First-principles data

* aqueous cleavage of the Hf-O bond of Hf(OH)3-OY(OH)2(H2O) (a cluster model of doped or mixed HfO2) by F⁻, 3 extra explicit H2O, [etchant] = 1 M, incoming ligand coordinates to the metal first: r2SCAN-D4/SMD//B3LYP-D4 (remark: this method missed its lab check; includes the metal's uptake of water; the metal may hold too few waters; forms with a further bridge, which can be much lower, were left out) relative Gibbs energy of the pre-reactive complex (25 °C, separated reactants as zero) -61.3 kJ mol⁻¹, ΔG‡(TS1) vs. separated reactants (Hf–F formation, 25 °C) -37.9 kJ mol⁻¹, relative free energy of the pre-cleavage intermediate carrying a new non-aqua ligand on the metal (25 °C, sum of isolated reactants set to zero) -104.0 kJ mol⁻¹, G<sub>rel</sub>(TS2) at 25 °C (Hf–O bond rupture, isolated reactants = 0) -52.4 kJ mol⁻¹, G(product complex) − G(separated reactants) at 25 °C -62.9 kJ mol⁻¹
* H<sub>3</sub>O⁺-assisted Si–O bond cleavage by HF in the low-k organosilicate cluster model Si(CH<sub>3</sub>)(OH)<sub>2</sub>-OSi(OH)<sub>3</sub> in aqueous solution, associative reaction path, 1 M etchant as a preformed complex, 3 added explicit waters: ωB97M-V/C-PCM//B3LYP-D4 (remark: this method missed its lab check) relative Gibbs energy of the pre-reactive complex (25 °C, separated reactants as zero) 15.3 kJ mol⁻¹, free energy of activation from the separated reactants to the first transition state at 25 °C (Si–F bond formation with 2 hydrogen transfers) 49.2 kJ mol⁻¹, ΔG(INT1, adduct) at 25 °C relative to separated reactants 19.7 kJ mol⁻¹, Gibbs energy ΔG of transition state 2 (transfer of hydrogen) relative to the infinitely separated reactants at 25 °C 47.0 kJ mol⁻¹, Gibbs free energy of the second intermediate (adduct) relative to the separated reactants at 25 °C 38.4 kJ mol⁻¹, Gibbs energy of the third reaction intermediate (adduct) minus the summed Gibbs energies of the individual reactants at 25 °C 38.2 kJ mol⁻¹
* HF attack on a Si(OH)<sub>3</sub>-OSiH<sub>3</sub> cluster representing SiO<sub>2</sub> with Si–O bond rupture in aqueous medium, 4 extra explicit H2O, [etchant] = 1 M, associative pathway: r2SCAN-D4/SMD//B3LYP-D4 (remark: this method missed its lab check) relative Gibbs energy of the pre-reactive complex (25 °C, separated reactants as zero) 12.4 kJ mol⁻¹, ΔG‡(TS1) vs. separated reactants (Si–F formation, 25 °C) 48.5 kJ mol⁻¹, ΔG(INT1, adduct) at 25 °C relative to separated reactants 31.3 kJ mol⁻¹, Gibbs free energy of the second intermediate (adduct) relative to the separated reactants at 25 °C 35.0 kJ mol⁻¹, G(product complex) − G(separated reactants) at 25 °C 7.1 kJ mol⁻¹
* the aqueous cleavage of the Si-O bond of Si(OSiH3)(CH3)2-OSiH3 (a cluster model of a low-k organosilicate) by acid hydrolysis with H3O⁺, 3 further explicit waters, etchant at 1 mol/L, associative path: LC-ωPBE-D3(BJ)/SMD//B3LYP-D4 (remark: this method missed its lab check; probably too high, as the hydronium must stay beside the bond) relative Gibbs energy of the pre-reactive complex (25 °C, separated reactants as zero) 31.8 kJ mol⁻¹, G(TS1) − G(separated reactants) for Si–O bond formation with H transfer at 25 °C 88.2 kJ mol⁻¹, Gibbs energy of the addition intermediate at 25 °C measured from the isolated reactants 81.3 kJ mol⁻¹, G(product complex) − G(separated reactants) at 25 °C 54.5 kJ mol⁻¹
* OH⁻-induced rupture of the Ge–Ge bond in the model SiGe cluster GeH(GeH<sub>3</sub>)(SiH<sub>3</sub>)-GeH<sub>3</sub> in water, adduct-free direct pathway, 1 M etchant, 3 added explicit waters: LC-ωPBE-D3(BJ)/SMD//B3LYP-D4 (remark: this method missed its lab check) relative Gibbs energy of the pre-reactive complex (25 °C, separated reactants as zero) 27.1 kJ mol⁻¹, G<sub>rel</sub> of TS1 (Ge-O formation, Ge-Ge scission, H transfer, T = 25 °C, isolated reactants as zero) 107.5 kJ mol⁻¹, Gibbs free energy of the intermediate (bond cleaved, new group on the central atom) relative to the separated reactants at 25 °C 107.2 kJ mol⁻¹, Gibbs energy ΔG of transition state 2 (transfer of hydrogen) relative to the infinitely separated reactants at 25 °C 125.1 kJ mol⁻¹, G(product complex) − G(separated reactants) at 25 °C 46.8 kJ mol⁻¹
* hydrolysis of the Si-Si bond in SiH(SiH<sub>3</sub>)(OH)-SiH<sub>3</sub> (a cluster model of silicon) in aqueous solution, associative reaction in pure water with 3 more waters included explicitly: PBE0-D3(BJ)/SMD//B3LYP-D4 (remark: this method missed its lab check) relative Gibbs energy of the pre-reactive complex (25 °C, separated reactants as zero) 9.3 kJ mol⁻¹, ΔG(INT1, adduct) at 25 °C relative to separated reactants 89.2 kJ mol⁻¹, ΔG<sub>TS2</sub> (Si-Si breaking, T = 25 °C, relative to the free reactants) 100.6 kJ mol⁻¹, Gibbs free energy of the second intermediate (bond cleaved, new group on the central atom) relative to the separated reactants at 25 °C 80.6 kJ mol⁻¹, ΔG(TS3, H transfer) vs. separated reactants at 25 °C 84.6 kJ mol⁻¹, G(product complex) − G(separated reactants) at 25 °C -65.5 kJ mol⁻¹
* wet-etch step in which HF in water breaks the Si-O bond of Si(OH)<sub>3</sub>-OGe(OH)<sub>3</sub> (cluster model of the oxide formed on SiGe), 3 extra explicit H2O, [etchant] = 1 M, associative pathway: ωB97M-V/SMD//B3LYP-D4 (remark: this method missed its lab check) relative Gibbs energy of the pre-reactive complex (25 °C, separated reactants as zero) 14.2 kJ mol⁻¹, G(TS1) − G(separated reactants) for Si–F bond formation with H transfer at 25 °C 47.8 kJ mol⁻¹, ΔG(INT1, adduct) at 25 °C relative to separated reactants 29.1 kJ mol⁻¹, Gibbs energy ΔG of transition state 2 (transfer of hydrogen) relative to the infinitely separated reactants at 25 °C 29.1 kJ mol⁻¹, Gibbs free energy of the second intermediate (adduct) relative to the separated reactants at 25 °C 21.0 kJ mol⁻¹, ΔG(separated reactants → Si-O cleavage TS3) at 25 °C 23.2 kJ mol⁻¹
* aqueous oxidation of the Si-Ge bond of SiH-Ge at a corner of a ten-atom cage cut from silicon and capped with H, as on a (111) face, with Si elsewhere (a cluster model of SiGe) by H2O2, 3 additional explicit water molecules, 1 M etchant, stepwise oxidation: ωB97M-V/SMD//B3LYP-D4 (remark: this method missed its lab check) relative Gibbs energy of the pre-reactive complex (25 °C, separated reactants as zero) 28.9 kJ mol⁻¹, Gibbs energy of the addition intermediate at 25 °C measured from the isolated reactants 99.7 kJ mol⁻¹, G(TS2) − G(separated reactants) at 25 °C (TS2: Ge–O formation, Si–Ge and O–O cleavage, H transfer) 139.4 kJ mol⁻¹, G(product complex) − G(separated reactants) at 25 °C -374.3 kJ mol⁻¹
* aqueous-phase Si–O bond scission in the SiO<sub>2</sub> model cluster SiF<sub>3</sub>-OSiH<sub>3</sub> by H2O with the assistance of F⁻, 3 extra explicit H2O, [etchant] = 1 M, associative pathway: PBE0-D3(BJ)/SMD//B3LYP-D4 (remark: this method missed its lab check) relative Gibbs energy of the pre-reactive complex (25 °C, separated reactants as zero) 34.7 kJ mol⁻¹, ΔG(INT1, adduct) at 25 °C relative to separated reactants -30.3 kJ mol⁻¹, Gibbs free energy of TS2 (Si–O bond formation) relative to the separated reactants at 25 °C -9.1 kJ mol⁻¹, Gibbs free energy of the second intermediate (adduct) relative to the separated reactants at 25 °C -24.2 kJ mol⁻¹, Gibbs energy of the third reaction intermediate (adduct) minus the summed Gibbs energies of the individual reactants at 25 °C 6.3 kJ mol⁻¹, free energy of the fourth transition state (Si–F bond breaking with hydrogen transfer) with respect to the isolated reactants at 25 °C 25.3 kJ mol⁻¹
* the aqueous cleavage of the Ti-N bond of Ti(OH)3-NHTi(OH)3 (a cluster model of the oxidised surface of a nitride of Ti) by NH2OH (by its O), 3 further explicit waters, etchant at 1 mol/L, a path on which the metal first binds the new group: ωB97M-V/C-PCM//B3LYP-D4 (remark: this method missed its lab check; includes the metal's uptake of water; the metal may hold too few waters; forms with a further bridge, which can be much lower, were left out) relative Gibbs energy of the pre-reactive complex (25 °C, separated reactants as zero) -21.5 kJ mol⁻¹, G(first intermediate) − G(separated reactants) at 25 °C (intermediate with the bond intact and a new non-water group on the metal) -2.8 kJ mol⁻¹, ΔG(separated reactants → Int2) at 25 °C, with the bond still intact and a new ligand other than water on the metal -38.5 kJ mol⁻¹, G(product complex) − G(separated reactants) at 25 °C -110.9 kJ mol⁻¹
* attack of HF<sub>2</sub>⁻, accompanied by NH<sub>4</sub>⁺, that cleaves the Si–O bond of SiF<sub>3</sub>-OSi(OH)<sub>3</sub> (a molecular model of SiO<sub>2</sub>) in water, associative reaction path, 1 M etchant as a preformed complex, 3 added explicit waters: r2SCAN-D4/SMD//B3LYP-D4 (remark: this method missed its lab check) relative Gibbs energy of the pre-reactive complex (25 °C, separated reactants as zero) 0.3 kJ mol⁻¹, G(TS1) − G(separated reactants) for Si–F bond formation with H transfer at 25 °C 7.6 kJ mol⁻¹, ΔG(INT1, adduct) at 25 °C relative to separated reactants -32.9 kJ mol⁻¹, G(TS2) − G(separated reactants) for the Si–F bond-forming and H-transfer step at 25 °C -12.0 kJ mol⁻¹, Gibbs free energy of the second intermediate (adduct) relative to the separated reactants at 25 °C -36.9 kJ mol⁻¹, Gibbs energy of the third reaction intermediate (adduct) minus the summed Gibbs energies of the individual reactants at 25 °C -41.9 kJ mol⁻¹
* wet-etch reaction in which liquid water breaks the Ge-Ge bond of germanium modeled as a GeH<sub>2</sub>(OH)-GeH<sub>3</sub> cluster, in neat water with 3 additional explicit waters, direct route without adduct formation: r2SCAN-D4/SMD//B3LYP-D4 (remark: this method missed its lab check) relative Gibbs energy of the pre-reactive complex (25 °C, separated reactants as zero) 13.3 kJ mol⁻¹, G<sub>rel</sub> of TS1 (Ge-O formation, Ge-Ge scission, H transfer, T = 25 °C, isolated reactants as zero) 137.9 kJ mol⁻¹, Gibbs free energy of the intermediate (bond cleaved, new group on the central atom) relative to the separated reactants at 25 °C 121.7 kJ mol⁻¹, G(product complex) − G(separated reactants) at 25 °C 11.1 kJ mol⁻¹
* H<sub>3</sub>PO<sub>4</sub>-mediated Si–N bond cleavage in the Si(NHSiH<sub>3</sub>)<sub>2</sub>F-NHSiH<sub>3</sub> cluster model of SiN_x in water, 3 extra explicit H2O, [etchant] = 1 M, associative pathway: ωB97M-V/SMD//B3LYP-D4 (remark: this method missed its lab check) relative Gibbs energy of the pre-reactive complex (25 °C, separated reactants as zero) 29.0 kJ mol⁻¹, ΔG‡(TS1) vs. separated reactants (Si–O formation, 25 °C) 41.8 kJ mol⁻¹, ΔG(INT1, adduct) at 25 °C relative to separated reactants 32.4 kJ mol⁻¹, Gibbs energy ΔG of transition state 2 (transfer of hydrogen) relative to the infinitely separated reactants at 25 °C 41.4 kJ mol⁻¹, Gibbs free energy of the second intermediate (adduct) relative to the separated reactants at 25 °C 6.6 kJ mol⁻¹, Gibbs energy of the third reaction intermediate (adduct) minus the summed Gibbs energies of the individual reactants at 25 °C -1.9 kJ mol⁻¹
* the aqueous cleavage of the Si-Si bond of SiH3-SiH3 (a cluster model of silicon) by F⁻, 3 further explicit waters, etchant at 1 mol/L, associative path: ωB97M-V/SMD//B3LYP-D4 (remark: this method missed its lab check) relative Gibbs energy of the pre-reactive complex (25 °C, separated reactants as zero) 29.7 kJ mol⁻¹, ΔG‡(TS1) vs. separated reactants (Si–F formation, 25 °C) 57.4 kJ mol⁻¹, ΔG(INT1, adduct) at 25 °C relative to separated reactants 56.5 kJ mol⁻¹, Gibbs free energy of the second intermediate (bond cleaved, new group on the central atom) relative to the separated reactants at 25 °C 83.8 kJ mol⁻¹, ΔG(INT3) vs. separated reactants (bond broken, new group on the center, 25 °C) 76.8 kJ mol⁻¹, ΔG(TS4) vs. separated reactants (H transfer, 25 °C) 86.0 kJ mol⁻¹
* hydrolytic Si–O bond scission by H<sub>3</sub>O⁺ in aqueous acid for silicon oxynitride modeled as the Si(NH<sub>2</sub>)<sub>2</sub>(OH)-OSiH<sub>3</sub> cluster, 3 extra explicit H2O, [etchant] = 1 M, associative pathway: ωB97M-V/C-PCM//B3LYP-D4 (remark: this method missed its lab check) relative Gibbs energy of the pre-reactive complex (25 °C, separated reactants as zero) -19.0 kJ mol⁻¹, ΔG‡(TS1) vs. separated reactants (Si–O formation, 25 °C) -0.8 kJ mol⁻¹, ΔG(INT1, adduct) at 25 °C relative to separated reactants -19.9 kJ mol⁻¹, Gibbs free energy of the second intermediate (adduct) relative to the separated reactants at 25 °C 3.1 kJ mol⁻¹, G(TS3, 2 H transfers) − ΣG(isolated reactants) at 25 °C 1.5 kJ mol⁻¹, Gibbs energy of the third reaction intermediate (adduct) minus the summed Gibbs energies of the individual reactants at 25 °C -73.0 kJ mol⁻¹
* Si–O bond scission by aqueous HF in the presence of H<sub>3</sub>O⁺ for the SiH<sub>2</sub>(OSiH<sub>3</sub>)–OSiH<sub>3</sub> cluster model of hydrogen silsesquioxane (HSQ), associative reaction path, 1 M etchant as a preformed complex, 3 added explicit waters: ωB97M-V/C-PCM//B3LYP-D4 (remark: this method missed its lab check) relative Gibbs energy of the pre-reactive complex (25 °C, separated reactants as zero) 40.9 kJ mol⁻¹, free energy of activation from the separated reactants to the first transition state at 25 °C (Si–F bond formation with 2 hydrogen transfers) 75.1 kJ mol⁻¹, ΔG(INT1, adduct) at 25 °C relative to separated reactants 69.0 kJ mol⁻¹, Gibbs free energy of the second intermediate (adduct) relative to the separated reactants at 25 °C 39.7 kJ mol⁻¹, ΔG(separated reactants → TS3, 25 °C) for Si–O cleavage coupled with 3 H transfers 68.8 kJ mol⁻¹, G(product complex) − G(separated reactants) at 25 °C 21.9 kJ mol⁻¹
* aqueous cleavage of the Si-H bond of SiH(SiH3)2-H (a cluster model of silicon) by HF with H3O⁺, direct mechanism with no adduct intermediate, 3 additional explicit waters, preformed etchant complex at 1 mol/L: LC-ωPBE-D3(BJ)/SMD//B3LYP-D4 (remark: this method missed its lab check) relative Gibbs energy of the pre-reactive complex (25 °C, separated reactants as zero) 29.3 kJ mol⁻¹, activation free energy ΔG‡ for Si–H scission with Si–F bond formation and 3 H transfers at 25 °C (referenced to infinitely separated reactants) 104.8 kJ mol⁻¹, G(product complex) − G(separated reactants) at 25 °C -20.3 kJ mol⁻¹
* aqueous-phase scission of the germanium–silicon bond in GeH<sub>3</sub>-SiH<sub>3</sub> (a molecular model for SiGe) by the HF<sub>2</sub>⁻ ion, adduct-free direct pathway, 1 M etchant, 3 added explicit waters: PBE0-D3(BJ)/SMD//B3LYP-D4 (remark: this method missed its lab check) relative Gibbs energy of the pre-reactive complex (25 °C, separated reactants as zero) 27.2 kJ mol⁻¹, Gibbs free energy of the transition state (Ge–F formation, Ge–Si cleavage and H transfer) relative to the separated reactants at 25 °C 164.2 kJ mol⁻¹, G(product complex) − G(separated reactants) at 25 °C 34.7 kJ mol⁻¹
* Si-O hydrolysis step in acidic wet etching of SiO<sub>2</sub> (modeled by the Si(OH)<sub>2</sub>F-OSiH<sub>3</sub> cluster) with aqueous H<sub>3</sub>O⁺, 6 extra explicit H2O, [etchant] = 1 M, associative pathway: ωB97M-V/SMD//B3LYP-D4 (remark: this method missed its lab check; probably too high, as the hydronium must stay beside the bond) relative Gibbs energy of the pre-reactive complex (25 °C, separated reactants as zero) 19.4 kJ mol⁻¹, ΔG‡(TS1) vs. separated reactants (Si–O formation, 25 °C) 52.0 kJ mol⁻¹, ΔG(INT1, adduct) at 25 °C relative to separated reactants 39.4 kJ mol⁻¹, Gibbs free energy of the second intermediate (adduct) relative to the separated reactants at 25 °C 64.2 kJ mol⁻¹, Gibbs energy of the third reaction intermediate (adduct) minus the summed Gibbs energies of the individual reactants at 25 °C 62.9 kJ mol⁻¹, Gibbs free energy of the fourth transition state (Si-O bond cleavage) relative to the separated reactants at 25 °C 63.0 kJ mol⁻¹
* wet-etch step in which NH<sub>3</sub> in water breaks the Si-F bond of SiF<sub>3</sub>-F, 3 extra explicit H2O, [etchant] = 1 M, associative pathway: PBE0-D3(BJ)/SMD//B3LYP-D4 (remark: this method missed its lab check) relative Gibbs energy of the pre-reactive complex (25 °C, separated reactants as zero) 32.0 kJ mol⁻¹, ΔG(INT1, adduct) at 25 °C relative to separated reactants -63.8 kJ mol⁻¹, Gibbs free energy of TS2 (2 H transfers) relative to the separated reactants at 25 °C -18.2 kJ mol⁻¹, Gibbs free energy of the second intermediate (adduct) relative to the separated reactants at 25 °C -14.5 kJ mol⁻¹, Gibbs free energy of TS3 (Si-N bond formation) relative to the separated reactants at 25 °C 13.9 kJ mol⁻¹, Gibbs energy of the third reaction intermediate (adduct) minus the summed Gibbs energies of the individual reactants at 25 °C -46.0 kJ mol⁻¹
* HF<sub>2</sub>⁻-induced splitting of the Si–N bond of the water-solvated silicon nitride cluster Si(NH<sub>2</sub>)F<sub>2</sub>-NH<sub>2</sub>, 3 extra explicit H2O, [etchant] = 1 M, associative pathway: r2SCAN-D4/SMD//B3LYP-D4 (remark: this method missed its lab check) relative Gibbs energy of the pre-reactive complex (25 °C, separated reactants as zero) 25.2 kJ mol⁻¹, ΔG‡(TS1) vs. separated reactants (Si–F formation, 25 °C) 35.5 kJ mol⁻¹, ΔG(INT1, adduct) at 25 °C relative to separated reactants -10.6 kJ mol⁻¹, Gibbs free energy of TS2 (2 H transfers) relative to the separated reactants at 25 °C -10.8 kJ mol⁻¹, Gibbs free energy of the second intermediate (adduct) relative to the separated reactants at 25 °C -44.0 kJ mol⁻¹, Gibbs free energy of TS3 (Si-F bond formation) relative to the separated reactants at 25 °C -13.5 kJ mol⁻¹
* aqueous cleavage of the Zn-O bond of Zn(OH)(H2O)2-OSn(OH)3 (a cluster model of an oxide of In, Ga, Zn or Sn, such as IGZO or ITO) by H2O2 (keeping its O-O bond), 3 extra explicit H2O, [etchant] = 1 M, incoming ligand coordinates to the metal first: ωB97M-V/C-PCM//B3LYP-D4 (remark: this method missed its lab check; includes the metal's uptake of water; the metal may hold too few waters; forms with a further bridge, which can be much lower, were left out) relative Gibbs energy of the pre-reactive complex (25 °C, separated reactants as zero) -76.6 kJ mol⁻¹, ΔG‡(TS1) vs. separated reactants (Zn–O formation, 25 °C) -67.2 kJ mol⁻¹, relative free energy of the pre-cleavage intermediate carrying a new non-aqua ligand on the metal (25 °C, sum of isolated reactants set to zero) -64.1 kJ mol⁻¹, Gibbs energy of the second transition state relative to the separated reactants (2 Zn-O bonds break, 25 °C) -57.2 kJ/mol, G(product complex) − G(separated reactants) at 25 °C -47.2 kJ mol⁻¹
* silicon–carbon bond cleavage by the F⁻ ion in water for SiC or SiCO modeled as the cluster Si(OH)<sub>3</sub>-CH<sub>2</sub>SiH<sub>3</sub>, 6 extra explicit H2O, [etchant] = 1 M, associative pathway: ωB97M-V/SMD//B3LYP-D4 (remark: this method missed its lab check) relative Gibbs energy of the pre-reactive complex (25 °C, separated reactants as zero) -2.5 kJ mol⁻¹, ΔG‡(TS1) vs. separated reactants (Si–F formation, 25 °C) 44.0 kJ mol⁻¹, Gibbs energy of the addition intermediate at 25 °C measured from the isolated reactants 31.6 kJ mol⁻¹, Gibbs energy of the Si–C cleavage/H-transfer transition state (TS2) at 25 °C measured from the reactants at infinite separation 129.6 kJ mol⁻¹, G(product complex) − G(separated reactants) at 25 °C -67.0 kJ mol⁻¹
* the aqueous cleavage of the Si-Sn bond of SiF3-SnH3 (a cluster model of SiGeSn) by HF2⁻, 3 further explicit waters, etchant at 1 mol/L, associative path: ωB97M-V/C-PCM//B3LYP-D4 (remark: this method missed its lab check) relative Gibbs energy of the pre-reactive complex (25 °C, separated reactants as zero) 17.5 kJ mol⁻¹, ΔG(INT1, adduct) at 25 °C relative to separated reactants -15.3 kJ mol⁻¹, G(TS2) − G(separated reactants) for the Si–F bond-forming and H-transfer step at 25 °C -1.8 kJ mol⁻¹, Gibbs free energy of the second intermediate (adduct) relative to the separated reactants at 25 °C -17.2 kJ mol⁻¹, ΔG(separated reactants → Si-Sn cleavage TS3) at 25 °C -4.7 kJ mol⁻¹, ΔG(INT3) vs. separated reactants (bond broken, new group on the center, 25 °C) -20.7 kJ mol⁻¹
* aqueous-phase oxidation of Si(SiH<sub>3</sub>)(OH)<sub>2</sub>-SiH<sub>3</sub> (a model cluster for silicon) by HO<sub>2</sub>⁻ at the Si-Si bond, 3 additional explicit water molecules, 1 M etchant, stepwise oxidation: DLPNO-CCSD(T)/CBS//B3LYP-D4 plus ωB97M-V/SMD solvation (remark: this method missed its lab check) relative Gibbs energy of the pre-reactive complex (25 °C, separated reactants as zero) -15.2 kJ mol⁻¹, ΔG‡(TS1) vs. separated reactants (Si–O formation, 25 °C) 17.4 kJ mol⁻¹, Gibbs energy of the addition intermediate at 25 °C measured from the isolated reactants 3.0 kJ mol⁻¹, Gibbs free energy change from the free reactants to the second transition state (Si–O bond forms as the Si–Si and O–O bonds break, with 3 hydrogen transfers) at 25 °C 8.0 kJ mol⁻¹, G(product complex) − G(separated reactants) at 25 °C -572.6 kJ mol⁻¹
* aqueous-phase scission of the gallium–oxygen bond in Ga(OH)<sub>2</sub>(H<sub>2</sub>O)-OGa(OH)<sub>2</sub>(H<sub>2</sub>O) (a molecular model for Ga<sub>2</sub>O<sub>3</sub>) by the OH⁻ ion, hydrolysis reaction, 3 additional explicit waters, etchant concentration 1 mol/L: ωB97M-V/SMD//B3LYP-D4 (remark: this method missed its lab check; includes the metal's uptake of water; the metal may hold too few waters; forms with a further bridge, which can be much lower, were left out) relative Gibbs energy of the pre-reactive complex (25 °C, separated reactants as zero) -55.8 kJ mol⁻¹, Gibbs free energy of activation for Ga–O bond cleavage at 25 °C relative to the separated reactants -27.7 kJ mol⁻¹, G(product complex) − G(separated reactants) at 25 °C -40.8 kJ mol⁻¹
* aqueous cleavage of the Si-H bond of Si(SiH3)(CH3)(OH)-H (a cluster model of silicon with carbon) by water, associative reaction in pure water with 3 more waters included explicitly: DLPNO-CCSD(T)/CBS//B3LYP-D4 plus ωB97M-V/SMD solvation (remark: this method missed its lab check) relative Gibbs energy of the pre-reactive complex (25 °C, separated reactants as zero) 15.7 kJ mol⁻¹, Gibbs energy of the addition intermediate at 25 °C measured from the isolated reactants 122.9 kJ mol⁻¹, free energy of the second transition state (Si–H bond breaking with 2 hydrogen transfers) with respect to the isolated reactants at 25 °C 133.8 kJ mol⁻¹, G(product complex) − G(separated reactants) at 25 °C -70.5 kJ mol⁻¹
* Ge–Si bond oxidation by aqueous HO<sub>2</sub>⁻ in the Ge(OSiH<sub>3</sub>)(SiH<sub>3</sub>)<sub>2</sub>-SiH<sub>3</sub> cluster model of native-oxide-covered SiGe, 3 additional explicit water molecules, 1 M etchant, stepwise oxidation: r2SCAN-D4/SMD//B3LYP-D4 (remark: this method missed its lab check) relative Gibbs energy of the pre-reactive complex (25 °C, separated reactants as zero) 16.7 kJ mol⁻¹, ΔG(INT1, adduct) at 25 °C relative to separated reactants 2.2 kJ mol⁻¹, Gibbs energy of the second transition state relative to the separated reactants (Si-O forms and Ge-O breaks, 25 °C) 19.0 kJ/mol, Gibbs energy of the second intermediate relative to the separated reactants (with the bond whole, 25 °C) -0.2 kJ/mol, Gibbs energy of the third transition state relative to the separated reactants (Ge-O forms, Ge-Si breaks, O-O breaks and H transfer, 25 °C) -1.2 kJ/mol, G(product complex) − G(separated reactants) at 25 °C -433.5 kJ mol⁻¹
* aqueous-phase scission of the silicon–oxygen bond in Si(OSiH<sub>3</sub>)(OH)F-OSiH<sub>3</sub> (a molecular model for SiO<sub>2</sub>) by the OH⁻ ion, 3 extra explicit H2O, [etchant] = 1 M, associative pathway: ωB97M-V/SMD//B3LYP-D4 (remark: this method missed its lab check) relative Gibbs energy of the pre-reactive complex (25 °C, separated reactants as zero) -28.3 kJ mol⁻¹, ΔG‡(TS1) vs. separated reactants (Si–O formation, 25 °C) 31.0 kJ mol⁻¹, Gibbs energy of the addition intermediate at 25 °C measured from the isolated reactants -28.7 kJ mol⁻¹, G<sub>rel</sub>(TS2) at 25 °C (Si–O bond rupture, isolated reactants = 0) 8.6 kJ mol⁻¹, G(product complex) − G(separated reactants) at 25 °C -23.0 kJ mol⁻¹
* aqueous-phase Sn–N bond scission by F⁻ in the model cluster Sn(OH)<sub>3</sub>-NHSn(OH)<sub>3</sub> for the oxidised surface of tin nitride, 3 extra explicit H2O, [etchant] = 1 M, incoming ligand coordinates to the metal first: r2SCAN-D4/SMD//B3LYP-D4 (remark: this method missed its lab check; includes the metal's uptake of water; the metal may hold too few waters; forms with a further bridge, which can be much lower, were left out) relative Gibbs energy of the pre-reactive complex (25 °C, separated reactants as zero) -106.3 kJ mol⁻¹, ΔG‡(TS1) vs. separated reactants (Sn–F formation, 25 °C) -89.4 kJ mol⁻¹, relative free energy of the pre-cleavage intermediate carrying a new non-aqua ligand on the metal (25 °C, sum of isolated reactants set to zero) -146.1 kJ mol⁻¹, G<sub>rel</sub>(TS2) at 25 °C (Sn–N bond rupture, isolated reactants = 0) -70.2 kJ mol⁻¹, G(product complex) − G(separated reactants) at 25 °C -139.4 kJ mol⁻¹
* the aqueous cleavage of the Si-O bond of Si(OH)2F-OSi(OH)3 (a cluster model of SiO2) by water, 3 further explicit waters, in pure water, associative path: ωB97M-V/C-PCM//B3LYP-D4 (remark: this method missed its lab check) relative Gibbs energy of the pre-reactive complex (25 °C, separated reactants as zero) 1.2 kJ mol⁻¹, ΔG‡(TS1) vs. separated reactants (Si–O formation, 25 °C) 34.5 kJ mol⁻¹, ΔG(INT1, adduct) at 25 °C relative to separated reactants 31.6 kJ mol⁻¹, Gibbs free energy of the second intermediate (adduct) relative to the separated reactants at 25 °C 53.0 kJ mol⁻¹, Gibbs energy of the third reaction intermediate (adduct) minus the summed Gibbs energies of the individual reactants at 25 °C 45.0 kJ mol⁻¹, Gibbs free energy of the fourth transition state (Si-O bond cleavage) relative to the separated reactants at 25 °C 48.7 kJ mol⁻¹
* HF attack on a SiF<sub>3</sub>-OSi(OH)<sub>3</sub> cluster representing SiO<sub>2</sub> with Si–O bond rupture in aqueous medium, 3 extra explicit H2O, [etchant] = 1 M, associative pathway: DLPNO-CCSD(T)/CBS//B3LYP-D4 plus ωB97M-V/SMD solvation (remark: this method missed its lab check) relative Gibbs energy of the pre-reactive complex (25 °C, separated reactants as zero) 24.7 kJ mol⁻¹, G(TS1) − G(separated reactants) for Si–F bond formation with H transfer at 25 °C 33.9 kJ mol⁻¹, ΔG(INT1, adduct) at 25 °C relative to separated reactants 2.5 kJ mol⁻¹, G(TS2) − G(separated reactants) for the Si–O bond-forming and H-transfer step at 25 °C 35.8 kJ mol⁻¹, Gibbs free energy of the second intermediate (adduct) relative to the separated reactants at 25 °C 29.9 kJ mol⁻¹, Gibbs energy of the third reaction intermediate (adduct) minus the summed Gibbs energies of the individual reactants at 25 °C 4.7 kJ mol⁻¹